Sc6In2CN (space group #123) / r²SCAN / cell length a 4.507 Å / c-axis lattice parameter 9.013 Å / mass per unit volume 4.766 g/cm^3 / nearest-neighbor distance averaged over all atoms 2.434 Å
Hf2ZrFe4Ge4 (space group Immm) / GGA-PBEsol / cell length a 3.836 Å / b 6.597 Å / c-axis lattice parameter 12.76 Å / mass per unit volume 9.895 g/cm^3 / nearest-neighbor distance averaged over all atoms 2.473 Å
Sn5STe4 (space group #166), +1% biaxial strain in the (10-10) plane / r²SCAN / cell length a 4.414 Å / c-axis lattice parameter 54.53 Å / mass per unit volume 6.094 g/cm^3 / nearest-neighbor distance averaged over all atoms 3.105 Å / minimum first-shell distance around S 2.946 Å / longest S bond length in the first coordination shell 2.991 Å
Cd5Zn2S6Se (space group #160) / r²SCAN / cell length a 4.080 Å / c-axis lattice parameter 70.45 Å / mass per unit volume 4.729 g/cm^3 / nearest-neighbor distance averaged over all atoms 2.461 Å / minimum first-shell distance around Zn 2.324 Å / longest Zn bond length in the first coordination shell 2.483 Å